At the MACE-MPA-0 (machine-learned potential) level, MgZnO₂ [R3m, #160] shows a formation enthalpy of -2.16 eV atom⁻¹.

At the rev-vdW-DF2 level, delta-TiH₂ [Fm3̄m, #225] shows a density of electronic states g(E) within roughly 0.2 eV on either side of the Fermi level of 0.581 states/eV per atom and a Fermi velocity averaged over the Fermi surface of 1.910 10⁵ m/s.

At the mBJ level, GeSiN₂O [P2₁, #4] (under biaxial strain of +2.25% in the (100) plane, other dimensions fixed) shows a calculated band gap of 4.76 eV.

At the DFT (LDA) level, NiInSn [Cm, #8] shows a formation enthalpy of -0.25 eV atom⁻¹.

At the DFT-PBEsol level, Hf₂Ta₃WC₆ [Cm, #8] (biaxially strained by -1% in the (001) plane) shows a density of electronic states g(E) within roughly 0.4 eV on either side of the Fermi level of 0.316 states/eV per atom.

According to DFT-PBE, Sr2HfSnO6 [P4/mmm] has an a-axis lattice constant of 4.140 Å, a unit cell dimension c of 8.217 Å, a mass density of 6.703 g/cm³, an average distance from each atom to its closest neighbor of 2.224 Å, a shortest Sn–neighbor distance in the first coordination shell of 2.035 Å and a maximum first-shell bond length around tin of 2.070 Å.

According to PBE+U, MnZnO₂ [P3m1, #156] (remark: not the ground state) has a magnetization M of 1.25 μB per atom.

At the DFT (r2SCAN) level, ZrW₃Si₄ [Cmc2₁, #36] shows a mean atomic volume of 14.9 Å3/atom.

According to DFT-PBE, TiPtPd₂Si₄ [Pm, #6] (uniaxial strain ∥ [010]: -3%) has a density of electronic states g(E) within roughly 0.2 eV on either side of the Fermi level of 0.572 states/eV per atom.

At the r²SCAN+D3(BJ) level, ZrSSe [P-3m1] shows a VRH shear modulus G of 24.94 GPa, an isotropic Young's modulus in the Voigt–Reuss–Hill (VRH) scheme of 60.92 GPa, an elastic constant C11 of 130.3 GPa, an elastic constant C12 of 26.35 GPa and an elastic constant C13 of 8.84 GPa.

At the PBE+U level, RbNa₂NiO₃ [Pmmn, #59] shows a mean atomic volume of 17.1 Å3/atom.

At the DFT (r2SCAN) level, Mg₂ZnO₃ [P3̄m1, #164] shows a static dielectric constant of 13.5.

At the DFT-PBEsol level, Ruddlesden-Popper Sr₂SnO₄ [I4/mmm, #139] (under biaxial strain of +2.4% in the (100) plane, other dimensions fixed) shows an average distance from each atom to its closest neighbor of 2.178 Å, a shortest Sr–neighbor distance in the first coordination shell of 2.459 Å and a maximum first-shell bond length around strontium of 2.459 Å.

At the DFT-PBEsol level, GaBP₂ [R3m, #160] (+1% strain along the [0001] axis, no transverse cell relaxation) shows a frequency of the lowest Γ-point optical mode (negative values denote imaginary frequencies) of 125.6 cm-1.

At the PET-MAD-S 1.6 (machine-learned potential) level, hexagonal close-packed Ti (biaxially strained by +0.5% in the (0001) plane) shows a frequency of the lowest Γ-point optical mode (negative values denote imaginary frequencies) of 116.5 cm-1.

According to DFT-PBE, SnSi₅ [P3m1, #156] has a frequency of the lowest Γ-point optical mode (negative values denote imaginary frequencies) of 68.64 cm-1.

At the DFT-PBEsol level, HfNbSe4 [P-4m2] shows a formation enthalpy of -0.70 eV atom⁻¹.

According to LAK, a free-standing 2D crystal of BiSb₃Te₆ (remark: doubtful: the k-points may have missed a band edge, or a crossing of bands) has an ionization potential of 4.97 eV.

At the vdW-DF-cx level, Sn₂PbP₂ [P4̄m2, #115] shows a formation enthalpy of 0.07 eV atom⁻¹.

According to DFT (LDA), Sr₂CdInBi₄ [I4̄m2, #119] has a formation enthalpy of -0.49 eV atom⁻¹.

At the PBE0@PBE level, SrAl₂SnO₆ [I4̄2m, #121] shows a calculated minimum direct energy gap of 3.135 eV.

According to MACE-MPA-0 (machine-learned potential), Hf4Ti3N7 [R-3m] (+4.5% uniaxial strain along [0001], other dimensions held) has an E_strain of 27.45 meV atom⁻¹ and a uniaxial stress σ (positive in tension) of 17.33 GPa.

At the DFT (r2SCAN) level, ZnCd₃Se₄ [P4̄3m, #215] shows a mean atomic volume of 27.1 Å3/atom.

According to DFT-PBEsol, rock-salt KF has a mass density of 2.565 g/cm³, an average distance from each atom to its closest neighbor of 2.659 Å, an a-axis lattice constant of 5.318 Å and a K-site bond length averaged over the 6 nearest neighbours of 2.659 Å. Measurements on it find a density of 2.49 g/cm³ (initial density of shock specimen) and a = 5.33 Å (sodium chloride structure, 298 K).

According to DFT-PBEsol, β-Li₂TiO₃ [C2/c, #15] (under biaxial strain of +2% in the (100) plane, other dimensions fixed) (remark: doubtful) has an electron band mass of 1.80 m_e.

According to DFT (r2SCAN), InAlNSb [P3m1] (+4.5% shear strain between [11-20] and [1-100]) (remark: doubtful) has a Fermi velocity averaged over the Fermi surface of 4.788 10⁵ m/s.

According to DFT-PBEsol, Re₂Ag [Fmmm, #69] has a mass density of 17.16 g/cm³, an average distance from each atom to its closest neighbor of 2.612 Å, an a-axis lattice constant of 2.870 Å, a cell parameter along the b axis of 4.526 Å, a unit cell dimension c of 14.32 Å and a Re-site bond length averaged over the 14 nearest neighbours of 2.884 Å.

At the SevenNet-l3i5 (machine-learned potential) level, Mg4ZrHfO8 [C2/m] shows a bulk modulus B of 127 GPa.

At the DFT-PBEsol level, ScNi₅ [P6/mmm, #191] shows a density of electronic states g(E) within roughly 0.2 eV on either side of the Fermi level of 0.971 states/eV per atom, a spin polarization near E_F of -33.75 % and a largest on-site spin moment of 0.390 μ_B.

According to PBE+D3(BJ), WMoO₄ [P6̄m2, #187] has a m_h* (harmonic average over directions) of 0.494 m_e, a VRH shear modulus G of 58.28 GPa, an isotropic Young's modulus in the Voigt–Reuss–Hill (VRH) scheme of 147.8 GPa, an elastic constant C11 of 502.2 GPa and an elastic constant C12 of 172.9 GPa.

According to DFT-PBE, Pb₃Ti₂SnO₉ [Cm, #8] has a calculated minimum direct energy gap of 2.209 eV.

At the DFT (r2SCAN) level, YScO₃ [P3m1, #156] (external pressure of 4.5 GPa) shows an a-axis lattice constant of 3.509 Å, a unit cell dimension c of 5.634 Å, a mass density of 5.026 g/cm³, an average distance from each atom to its closest neighbor of 2.154 Å and an Y-site bond length averaged over the 8 nearest neighbours of 2.421 Å. Measurements on YScO3 (perovskite, Pnma) at ambient pressure find a density of 4.931 g/cm³ (from unit-cell volume).